Computed values

With r2SCAN, we obtain for CsZnBr3 (C2/m) an E_f of -1.6 eV per atom.
Calculations on a 2D form of TaSn3S6Se2 (Pm) (1-layer) with rVV10 yield an E_f of -0.5 eV per atom.
Calculations on KGaSe2 (C2/c) with r2SCAN yield an E_f of -1.1 eV per atom.
With LDA, we obtain for HfIrSn (Pnma) (remark: doubtful: it includes the strain energy of another functional's geometry) an E_f of -0.5 eV per atom.
Calculations on SrBi2ZrO6 (R3) with SevenNet-l3i5 (machine-learned potential) yield an E_f of -2.2 eV per atom.
Calculations on Na3CaTa4N8 (R-3m) with BEEF-vdW (remark: doubtful: it includes the strain energy of another functional's geometry) yield an E_f of -1.0 eV per atom.
With HSE06, we obtain for NiCu3Al2 (P3m1) an E_f of 0.0 eV per atom.
With BEEF-vdW, we obtain for VSn2Se6 (C2/m) (remark: doubtful: it includes the strain energy of another functional's geometry) an E_f of -0.4 eV per atom.
Calculations on TaPt8 (I4/mmm) with PET-OMAD-S (machine-learned potential) yield an E_f of -0.4 eV per atom.
With PBEsol, we obtain for ZrMoWO8 (Cm) an E_f of -2.5 eV per atom.
Calculations on CsI2Br (Pnma) with r2SCAN+D4 yield an E_f of -1.3 eV per atom.
With PBEsol, we obtain for VPdAu (I4mm) an E_f of -0.2 eV per atom.